DFT results

Crystal, Space group, Case, measured, Method, Remark, Result
Na₆O₂BrCl, Fm3̄m, "neutral Br-on-Cl antisite defect, calculated in a cell of 40 atoms", -, hybrid DFT (HSE06), -, calculated largest energy gap near the Fermi level 3.536 eV; calculated occupied-unoccupied gap 3.536 eV
lutetium yttrium aluminum oxide LuYAl₂O₆, Imm2, -, -, HSE06@PBE, -, calculated largest energy gap near the Fermi level 6.348 eV; calculated occupied-unoccupied gap 6.348 eV
distrontium silicide, Pnma, "P substitutional on Si, x_P = 12.5%", -, DFT (PBE), -, calculated largest energy gap near the Fermi level 0.384 eV; calculated occupied-unoccupied gap 0.000 eV
Tl₂Cs₂Cl₃F₃, R3m, "neutral missing Cl atom, calculated in a cell of 30 atoms", -, HSEsol, -, calculated largest energy gap near the Fermi level 1.589 eV; calculated occupied-unoccupied gap 0.903 eV; M_tot per cell 1 μ_B; maximum spin magnetic moment on a single atom 0.176 μ_B
indium gallium aluminum nitride In₃Ga₂Al₃N₈, Pm, "C substitutional on N (site 5 of 8), x_C = 12.5%", -, hybrid DFT (HSE06), doubtful, calculated largest energy gap near the Fermi level 0.477 eV; M_tot per cell 0.000 μ_B; maximum spin magnetic moment on a single atom 0.000 μ_B
Ga₄Se₃S, P3m1, -, -, r2SCAN+D3(BJ), -, calculated largest energy gap near the Fermi level 1.416 eV; calculated occupied-unoccupied gap 1.416 eV
scandium indium gallium oxide Sc₂InGaO₆, Cm, -, -, HSEsol, -, calculated largest energy gap near the Fermi level 4.532 eV; calculated occupied-unoccupied gap 4.532 eV
zinc-blende BeS, F-43m, -, band gap = 5.5 eV, hybrid DFT (HSE06), -, calculated largest energy gap near the Fermi level 4.095 eV; calculated occupied-unoccupied gap 4.095 eV
scandium indium nitride ScInN₂, P2/m, "Si substitutional on In (site 2 of 3), x_Si = 25%", -, DFT-LDA, -, calculated largest energy gap near the Fermi level 0.967 eV; calculated occupied-unoccupied gap 0.000 eV
HgZnSSe, P3m1, "neutral Zn vacancy (next to 3 S and 1 Se), 32-atom cell", -, r2SCAN+rVV10, -, calculated largest energy gap near the Fermi level 0.646 eV; calculated occupied-unoccupied gap 0.000 eV
Ge3SiO8, R-3, "Sb substituting for Ge, 1 in 6", -, DFT (PBEsol), "doubtful: the moment doesn't fit the electron count, so bands are partly filled on this k-mesh", calculated largest energy gap near the Fermi level 0.859 eV; calculated occupied-unoccupied gap 0.000 eV
potassium magnesium hydride K₂MgH₄, I4/mmm, +3.6% biaxial strain in the (001) plane, -, PBE0, -, calculated largest energy gap near the Fermi level 5.177 eV; calculated occupied-unoccupied gap 5.177 eV
Ga₄SeS₃, P3m1, "neutral S-on-Se antisite defect, calculated in a cell of 32 atoms", -, HSE06@PBE, -, calculated largest energy gap near the Fermi level 2.133 eV; calculated occupied-unoccupied gap 2.133 eV
Li2TaNbO6, R3, -, -, revPBE, -, calculated largest energy gap near the Fermi level 3.510 eV; calculated occupied-unoccupied gap 3.510 eV
scandium indium nitride Sc₃In₂N₅, C2/m, -, -, hybrid DFT (HSE06), -, calculated largest energy gap near the Fermi level 2.791 eV; calculated occupied-unoccupied gap 2.791 eV
TiSiC2, R3m, under -1% of biaxial strain in the (0001) plane (on the ordered crystal's own axes), -, rev-vdW-DF2, -, calculated largest energy gap near the Fermi level 1.246 eV; calculated occupied-unoccupied gap 1.246 eV
gallium aluminum nitride GaAl₅N₆, R3, "neutral Ga-on-Al antisite defect (site 3 of 3), calculated in a cell of 48 atoms", -, HSE06@PBE, -, calculated largest energy gap near the Fermi level 4.838 eV; calculated occupied-unoccupied gap 4.838 eV
Tl4CdOCl4, I4/mmm, "neutral Tl vacancy, 30-atom cell", -, rev-vdW-DF2, -, calculated largest energy gap near the Fermi level 2.401 eV; calculated occupied-unoccupied gap 0.116 eV
magnesium cadmium selenide MgCdSe₂, P3m1, "P substitutional on Se (next to 1 Cd and 3 Mg), x_P = 25%", -, PBE0, -, calculated largest energy gap near the Fermi level 1.211 eV; calculated occupied-unoccupied gap 0.000 eV
lanthanum lead sulfide La₂PbS₄, I4̄2d, "Sb substitutional on Pb, 1 in every 4 substituted", -, HSE06@PBE, -, calculated largest energy gap near the Fermi level 1.590 eV; calculated occupied-unoccupied gap 0.970 eV; M_tot per cell 1 μ_B; maximum spin magnetic moment on a single atom 0.247 μ_B
MnS, R-3m, "neutral S interstitial, 28-atom cell", -, DFT (PBEsol), -, calculated largest energy gap near the Fermi level 0.373 eV; calculated occupied-unoccupied gap 0.373 eV
cubic perovskite STO, -, "neutral interstitial H atom, calculated in a cell of 40 atoms", "undoped SrTiO3 (cubic perovskite, Pm-3m): band gap = 3.25 eV", vdW-DF-cx, -, calculated largest energy gap near the Fermi level 0.923 eV; calculated occupied-unoccupied gap 0.397 eV
magnesium zinc gallium oxide MgZnGa₄O₈, F4̄3m, -, "Zn0.5Mg0.5Ga2O4 (alloy, spinel, Fd-3m): optical gap = 4.75 eV (single crystal, optical absorption)", vdW-DF-C09, -, calculated largest energy gap near the Fermi level 2.566 eV; calculated occupied-unoccupied gap 2.566 eV
Mo₂W₂SSe₇, Cm, -, -, r2SCANh, -, calculated largest energy gap near the Fermi level 1.339 eV; calculated occupied-unoccupied gap 1.339 eV